Q: What does EAM (force field) give for ZrAu4 in #87?
A: The arithmetic mean of the Voigt and Reuss shear moduli is 16.10 GPa, the polycrystalline Young's modulus (Hill) is 46.45 GPa, the stiffness matrix element C11 is 151.3 GPa, the stiffness matrix element C12 is 118.6 GPa, the stiffness matrix element C13 is 132.5 GPa and the stiffness matrix element C33 is 139.1 GPa.

Q: What does PET-MAD-S 1.6 (machine-learned potential) give for MgSiB4 in #191?
A: The arithmetic mean of the Voigt and Reuss shear moduli is 132.9 GPa, the polycrystalline Young's modulus (Hill) is 314.8 GPa, the stiffness matrix element C11 is 500.9 GPa, the stiffness matrix element C12 is 102.6 GPa, the stiffness matrix element C13 is 17.58 GPa and the stiffness matrix element C33 is 294.5 GPa.

Task: estimate the MACE-MPA-0 (machine-learned potential) result for BaNd2O4 in #63.
Answer: arithmetic mean of the Voigt and Reuss shear moduli 40.77 GPa, polycrystalline Young's modulus (Hill) 107.0 GPa, Poisson's ratio (Hill) 0.313, polycrystalline longitudinal sound velocity 4.810 km/s, speed of sound (shear waves, polycrystal) 2.511 km/s and Debye temperature ΘD from the average sound velocity 319.3 K

Task: estimate the PET-OMAD-S (machine-learned potential) result for Sc2AsSb in #166.
Answer: arithmetic mean of the Voigt and Reuss shear moduli 40.89 GPa, polycrystalline Young's modulus (Hill) 104.2 GPa, stiffness matrix element C11 124.5 GPa, stiffness matrix element C12 41.54 GPa, stiffness matrix element C13 62.64 GPa and stiffness matrix element C33 112.3 GPa

Task: estimate the PET-OMAD-S (machine-learned potential) result for In5AlP4Sb2 in #6.
Answer: arithmetic mean of the Voigt and Reuss shear moduli 25.11 GPa, polycrystalline Young's modulus (Hill) 65.62 GPa, Poisson's ratio (Hill) 0.306, Vickers hardness HV from an empirical formula 3.792 GPa, polycrystalline longitudinal sound velocity 4.286 km/s and speed of sound (shear waves, polycrystal) 2.264 km/s

Q: What does BEEF-vdW give for KLaBr4 in #123?
A: The arithmetic mean of the Voigt and Reuss shear moduli is 9.73 GPa, the polycrystalline Young's modulus (Hill) is 25.61 GPa, the stiffness matrix element C11 is 43.82 GPa, the stiffness matrix element C12 is 27.05 GPa and the stiffness matrix element C13 is 9.98 GPa.

Q: What does MACE-MPA-0 (machine-learned potential) give for Na2GaI3 in #12 (atomic ordering with C2/m symmetry)?
A: The arithmetic mean of the Voigt and Reuss shear moduli is 7.68 GPa, the polycrystalline Young's modulus (Hill) is 19.88 GPa, the highest Γ-point phonon frequency of the simulation cell is 137.8 1/cm, the total-energy difference E − E(ordered Immm) is 0.172 meV per atom, the Poisson's ratio (Hill) is 0.295 and the polycrystalline longitudinal sound velocity is 2.625 km/s.

Task: estimate the PET-OMat-S (machine-learned potential) result for BaMg2Cu3 in #123.
Answer: arithmetic mean of the Voigt and Reuss shear moduli 18.35 GPa, polycrystalline Young's modulus (Hill) 48.46 GPa, stiffness matrix element C11 52.42 GPa, stiffness matrix element C12 40.75 GPa, stiffness matrix element C13 31.34 GPa and stiffness matrix element C33 102.7 GPa

Q: What does PET-OMat-S (machine-learned potential) give for AgIn2PSe2 in #119?
A: The arithmetic mean of the Voigt and Reuss shear moduli is 18.93 GPa, the polycrystalline Young's modulus (Hill) is 50.22 GPa, the stiffness matrix element C11 is 79.59 GPa, the stiffness matrix element C12 is 25.63 GPa, the stiffness matrix element C13 is 39.90 GPa and the stiffness matrix element C33 is 64.70 GPa.

Q: What does PET-OMAD-S (machine-learned potential) give for SrY2Se4 in #10?
A: The arithmetic mean of the Voigt and Reuss shear moduli is 25.85 GPa, the polycrystalline Young's modulus (Hill) is 64.20 GPa, the Poisson's ratio (Hill) is 0.242, the polycrystalline longitudinal sound velocity is 4.012 km/s, the speed of sound (shear waves, polycrystal) is 2.341 km/s and the Debye temperature ΘD from the average sound velocity is 250.9 K.

Q: What does SevenNet-l3i5 (machine-learned potential) give for Ca3SnF2 in Cmcm?
A: The arithmetic mean of the Voigt and Reuss shear moduli is 18.55 GPa, the polycrystalline Young's modulus (Hill) is 48.74 GPa, the Poisson's ratio (Hill) is 0.314, the polycrystalline longitudinal sound velocity is 4.522 km/s, the speed of sound (shear waves, polycrystal) is 2.357 km/s and the Debye temperature ΘD from the average sound velocity is 276.3 K.

Q: What does PET-OMAD-S (machine-learned potential) give for CaMgV2O7 in #5?
A: The arithmetic mean of the Voigt and Reuss shear moduli is 29.92 GPa, the polycrystalline Young's modulus (Hill) is 80.10 GPa, the Poisson's ratio (Hill) is 0.339, the polycrystalline longitudinal sound velocity is 6.198 km/s, the speed of sound (shear waves, polycrystal) is 3.062 km/s and the Debye temperature ΘD from the average sound velocity is 433.4 K.

Task: estimate the r²SCAN result for SnPb2Si13 in P-42m (on the lattice of SnGe2Si13).
Answer: arithmetic mean of the Voigt and Reuss shear moduli 52.16 GPa, polycrystalline Young's modulus (Hill) 135.0 GPa, stiffness matrix element C11 161.2 GPa, stiffness matrix element C12 82.98 GPa, stiffness matrix element C13 83.60 GPa and stiffness matrix element C33 159.8 GPa

Q: What does MACE-MPA-0 (machine-learned potential) give for CuIrNi2Al4 in Pmm2?
A: The arithmetic mean of the Voigt and Reuss shear moduli is 63.83 GPa, the polycrystalline Young's modulus (Hill) is 171.4 GPa, the Poisson's ratio (Hill) is 0.342, the polycrystalline longitudinal sound velocity is 5.827 km/s, the speed of sound (shear waves, polycrystal) is 2.853 km/s and the Debye temperature ΘD from the average sound velocity is 408.5 K.

Q: What does PBEsol give for LaIn2BiTe4 in #10 (remark: doubtful: differences from other cells or methods may come from unequal k-meshes, smearings or other settings)?
A: The arithmetic mean of the Voigt and Reuss shear moduli is 17.64 GPa and the polycrystalline Young's modulus (Hill) is 44.74 GPa.

Q: What does PET-OMat-S (machine-learned potential) give for BaMg2LaFe in #74 (atomic ordering with Imma symmetry)?
A: The arithmetic mean of the Voigt and Reuss shear moduli is 18.83 GPa, the polycrystalline Young's modulus (Hill) is 47.53 GPa, the highest Γ-point phonon frequency of the simulation cell is 240.8 1/cm, the total-energy difference E − E(ordered P4/mmm) is 70.34 meV per atom, the Poisson's ratio (Hill) is 0.262 and the polycrystalline longitudinal sound velocity is 3.640 km/s.

Task: estimate the MACE-MPA-0 (machine-learned potential) result for MgScAlHfO6 in R3 (on the lattice of MgAlGaHfO6).
Answer: arithmetic mean of the Voigt and Reuss shear moduli 95.19 GPa, polycrystalline Young's modulus (Hill) 247.3 GPa, stiffness matrix element C11 363.4 GPa, stiffness matrix element C12 164.5 GPa, stiffness matrix element C13 127.8 GPa and stiffness matrix element C33 294.7 GPa

Q: What does SevenNet-0 (machine-learned potential) give for MnFePdNi in #10 (remark: not the ground state)?
A: The arithmetic mean of the Voigt and Reuss shear moduli is 45.45 GPa, the polycrystalline Young's modulus (Hill) is 124.4 GPa, the Poisson's ratio (Hill) is 0.369, the polycrystalline longitudinal sound velocity is 4.987 km/s, the speed of sound (shear waves, polycrystal) is 2.272 km/s and the Debye temperature ΘD from the average sound velocity is 324.2 K.

Q: What does MACE-MPA-0 (machine-learned potential) give for Ti4AuAsO2 in #187 (remark: doubtful: it relaxed to a cell whose proportions differ from the given one's by over 8%)?
A: The arithmetic mean of the Voigt and Reuss shear moduli is 43.15 GPa, the polycrystalline Young's modulus (Hill) is 118.6 GPa, the stiffness matrix element C11 is 192.4 GPa, the stiffness matrix element C12 is 121.3 GPa, the stiffness matrix element C13 is 147.7 GPa and the stiffness matrix element C33 is 214.9 GPa.

Task: estimate the SevenNet-0 (machine-learned potential) result for SrCaCo8Sn4 in #97.
Answer: arithmetic mean of the Voigt and Reuss shear moduli 19.99 GPa, polycrystalline Young's modulus (Hill) 55.45 GPa, stiffness matrix element C11 110.0 GPa, stiffness matrix element C12 67.60 GPa, stiffness matrix element C13 61.80 GPa and stiffness matrix element C33 133.2 GPa

Task: estimate the PET-OMat-S (machine-learned potential) result for NiZnAs in #216.
Answer: arithmetic mean of the Voigt and Reuss shear moduli 32.61 GPa, polycrystalline Young's modulus (Hill) 89.04 GPa, stiffness matrix element C11 142.8 GPa, stiffness matrix element C12 93.69 GPa, stiffness matrix element C44 39.43 GPa and Poisson's ratio (Hill) 0.365

Task: estimate the PET-OMat-S (machine-learned potential) result for Ga4AlB3P8 in #25.
Answer: arithmetic mean of the Voigt and Reuss shear moduli 63.71 GPa, polycrystalline Young's modulus (Hill) 157.5 GPa, Poisson's ratio (Hill) 0.236, Vickers hardness HV from an empirical formula 9.620 GPa, polycrystalline longitudinal sound velocity 7.207 km/s and speed of sound (shear waves, polycrystal) 4.236 km/s

Q: What does PET-MAD-S 1.6 (machine-learned potential) give for chalcopyrite CuTlTe2?
A: The arithmetic mean of the Voigt and Reuss shear moduli is 18.53 GPa, the polycrystalline Young's modulus (Hill) is 48.93 GPa, the stiffness matrix element C11 is 59.48 GPa, the stiffness matrix element C12 is 38.22 GPa, the stiffness matrix element C13 is 38.53 GPa and the stiffness matrix element C33 is 59.10 GPa.

Q: What does PET-OMAD-S (machine-learned potential) give for PdAu4 in Immm?
A: The arithmetic mean of the Voigt and Reuss shear moduli is 30.14 GPa, the polycrystalline Young's modulus (Hill) is 85.39 GPa, the Poisson's ratio (Hill) is 0.416, the polycrystalline longitudinal sound velocity is 3.411 km/s, the speed of sound (shear waves, polycrystal) is 1.290 km/s and the Debye temperature ΘD from the average sound velocity is 171.5 K.

Task: estimate the PBEsol+D3(BJ) result for MgSnF6 in #149.
Answer: arithmetic mean of the Voigt and Reuss shear moduli 33.41 GPa, polycrystalline Young's modulus (Hill) 84.47 GPa, stiffness matrix element C11 83.96 GPa, stiffness matrix element C12 36.51 GPa and stiffness matrix element C13 47.73 GPa

Q: What does PET-MAD-S 1.6 (machine-learned potential) give for In4Hf2PbO12 in P1?
A: The arithmetic mean of the Voigt and Reuss shear moduli is 67.36 GPa, the polycrystalline Young's modulus (Hill) is 179.6 GPa, the Poisson's ratio (Hill) is 0.333, the polycrystalline longitudinal sound velocity is 5.625 km/s, the speed of sound (shear waves, polycrystal) is 2.815 km/s and the Debye temperature ΘD from the average sound velocity is 405.1 K.

Q: What does PET-OMAD-S (machine-learned potential) give for Sc5Sb4Se in I4/m?
A: The arithmetic mean of the Voigt and Reuss shear moduli is 40.10 GPa, the polycrystalline Young's modulus (Hill) is 100.9 GPa, the stiffness matrix element C11 is 154.0 GPa, the stiffness matrix element C12 is 37.25 GPa, the stiffness matrix element C13 is 17.75 GPa and the stiffness matrix element C33 is 172.0 GPa.

Q: What does r²SCAN give for Hg2MgO3 in Cmc21?
A: The arithmetic mean of the Voigt and Reuss shear moduli is 10.88 GPa, the polycrystalline Young's modulus (Hill) is 31.55 GPa, the Poisson's ratio (Hill) is 0.450, the polycrystalline longitudinal sound velocity is 3.752 km/s, the speed of sound (shear waves, polycrystal) is 1.135 km/s and the Debye temperature ΘD from the average sound velocity is 154.4 K.

Task: estimate the SevenNet-0 (machine-learned potential) result for Zr2Nb4FeAs2 in #38.
Answer: arithmetic mean of the Voigt and Reuss shear moduli 32.13 GPa, polycrystalline Young's modulus (Hill) 89.78 GPa, Poisson's ratio (Hill) 0.397, polycrystalline longitudinal sound velocity 4.878 km/s, speed of sound (shear waves, polycrystal) 2.017 km/s and Debye temperature ΘD from the average sound velocity 260.5 K

Q: What does PET-OMat-S (machine-learned potential) give for CsK5P2 in #156?
A: The arithmetic mean of the Voigt and Reuss shear moduli is 5.07 GPa, the polycrystalline Young's modulus (Hill) is 13.45 GPa, the stiffness matrix element C11 is 19.62 GPa, the stiffness matrix element C12 is 12.68 GPa, the stiffness matrix element C13 is 6.68 GPa and the stiffness matrix element C33 is 25.24 GPa.

Q: What does PET-OMat-S (machine-learned potential) give for W2Mo5Co in #47?
A: The arithmetic mean of the Voigt and Reuss shear moduli is 90.13 GPa, the polycrystalline Young's modulus (Hill) is 240.3 GPa, the Poisson's ratio (Hill) is 0.333, the polycrystalline longitudinal sound velocity is 5.415 km/s, the speed of sound (shear waves, polycrystal) is 2.708 km/s and the Debye temperature ΘD from the average sound velocity is 364.3 K.

Q: What does PET-OMAD-S (machine-learned potential) give for Rh2Al2Sn in #164?
A: The arithmetic mean of the Voigt and Reuss shear moduli is 56.41 GPa, the polycrystalline Young's modulus (Hill) is 150.0 GPa, the stiffness matrix element C11 is 232.4 GPa, the stiffness matrix element C12 is 109.3 GPa, the stiffness matrix element C13 is 98.80 GPa and the stiffness matrix element C33 is 239.3 GPa.